Simulation summary

crystal & symmetry & functional & remark & result \\
\hline
YCo2Al2 & I4/mmm & HSE06 & without LO-TO splitting & highest zone-center phonon 338 cm⁻¹ \\
CoFeGeRe & F$\bar{4}$3m & WC & - & volume 12 Å³ per atom \\
BaFeNiP$_{2}$ & F222 & optB88-vdW & - & density of states within about 0.4 eV of the Fermi level 0.670 states/eV per atom; largest spin moment on one atom 1.127 μB \\
S$_{2}$TiV & P312 & r²SCAN & - & density 4.805 g/cm³; mean distance to the nearest neighbour 2.414 Å; lattice constant a 5.607 Å; lattice constant c 6.204 Å \\